DFT results

At the r2SCAN+rVV10 level, a CaTiO3-based perovskite alloy with 1 La on the Ca sublattice and 1 Al on the Ti sublattice per 8 formula units (one quasi-random cell, stress-free, space group P1, pseudocubic axes a ≤ b ≤ c) (remark: not checked against measurements; the perovskite cell's tilts and polarity may come from its cation order) shows a ⟨B–X–B⟩ angle (B = octahedral cation, X = bridging anion) of 156.4 deg and a largest absolute difference between a cell angle and 90° of 0.5 deg.
According to LDA, perovskite BaZrO3 with 1 Ca for Ba in 8 formula units (stress-free, space group Pm, pseudocubic axes a ≤ b ≤ c) (remark: not checked against measurements; the perovskite cell's tilts and polarity may come from its cation order) has a ⟨B–X–B⟩ angle (B = octahedral cation, X = bridging anion) of 167.3 deg and a largest absolute difference between a cell angle and 90° of 0.1 deg.